Calculated properties

Formula, Space group, System, Method, Cell parameter a [Å], Unit cell dimension b [Å], c-axis length [Å], Mean distance between the dopant and its 4 nearest neighbours [Å], Relative change in mean atomic volume [%]
InGa3AlBP6, "P1, triclinic", "Ge substituting for P (site 5 of 6), 1 in every 24 substituted", DFT-r2SCAN, 5.438, 6.550, 7.555, 2.423, 0.456